{"formula": "α-cristobalite SiO2(101) surface with a single-silanol density of 4.9 nm⁻²", "case": "reaction O-Cu(dmap)* + N2H4 → O-Cu(NHNH2)* + Hdmap (co-reactant's ligand exchange; following O-H* + Cu(dmap)2 → O-Cu(dmap)* + Hdmap; the grafted Cu is bonded to one O and one OH of the surface; dmap = 1-dimethylamino-2-propoxo), lateral cell area of 1.63 nm²", "xc": "r2SCAN+rVV10", "remark": "this method missed its lab check on barriers; a lower path may exist; the reference surface relaxed to a lower form", "barrier height referenced to the adsorbed state [eV]": 1.12, "energy of the transition state above the separated reactants [eV]": 0.18, "reverse activation energy from the adsorbed products [eV]": 0.25, "overall barrier height, largest energy difference between any state and a later, higher one, counting desorption [eV]": 1.96}